Calculated properties

We ran HISS on intermetallic YCuZn (Cmcm, no. 63) (keeping the YPdZn lattice) and found that its calculated band gap E_g is 0.0 eV.

When the magnesium lutetium nickel phosphide MgLuNi2P2 (P-3m1, no. 164) (keeping the MgLaNi2P2 lattice) is calculated with HSEsol, the calculated band gap E_g is 0.0 eV.

When the copper silver germanide Cu4Ag4Ge (I4/mmm, no. 139) is calculated with HISS, the calculated band gap E_g is 0.0 eV.

We ran DD-r2SCANH on ScSBr (C2/m, no. 12) and found that its calculated band gap E_g is 4.0 eV.

When Ag8BC3 (Pm-3m, no. 221) is calculated with HSE06, the calculated band gap E_g is 0.0 eV.

When the beryllium zinc telluride BeZn3Te4 (P-4m2, no. 115) (+2.4% biaxial strain in (100), no Poisson relaxation) is calculated with LDA, the calculated band gap E_g is 1.4 eV.

When rhombohedral potassium niobate (+2% equibiaxial strain in (0001)) is calculated with LAK, the calculated band gap E_g is 2.9 eV.

We ran HSE06 on titanium trialuminide (TiAl3) (P4/mmm, no. 123) and found that its calculated band gap E_g is 0.0 eV. When TiAl3 (phase not stated) is measured, the band gap is 0 eV (metallic, no gap).

When intermetallic Mn4Co3Ni (P4/mmm, no. 123) is calculated with HISS, the calculated band gap E_g is 0.0 eV.

When φ-AgIn2 (I4/mcm, no. 140) is calculated with HISS, the calculated band gap E_g is 0.0 eV. Experiment gives AgIn2 (I4/mcm) a band gap of 0 eV (C16, a metal, no gap).

We ran r2SCAN+D4 on the indium gallium aluminum arsenide InGaAlAs3 (Cc, no. 9) (keeping the InGaAlP3 lattice) and found that its calculated band gap E_g is 1.6 eV.

We ran optB88-vdW on the titanium hafnium carbide Ti4HfC4 (I4/m, no. 87) and found that its calculated band gap E_g is 0.0 eV.